Computed values

(-111)-oriented monoclinic HfO<sub>2</sub> after surface hydroxylation (2.3 × 10¹⁴ terminal and 2.3 × 10¹⁴ bridging OH groups/cm²), surface Hf atom (bonded to 6 O, and to N of the adsorbate; 1.6 Å below the adsorbate-free surface's top heavy atom) beside intact adsorbed (3-aminopropyl)triethoxysilane, coverage 0.76 per nm²; r²SCAN ΔSCF on r²SCAN+rVV10 geometries (remark: its lab check passed, but had no case like this; partly dissociated, with a bond stretched by over 18%; its calibration, in a metal, may not carry over; a bond of the surface opens; less sure for a transition metal in a compound); binding energy E<sub>b</sub> of the hafnium 4f7/2 level with respect to the vacuum level of the surface without adsorbates (calibrated to one measured line) 21.41 eV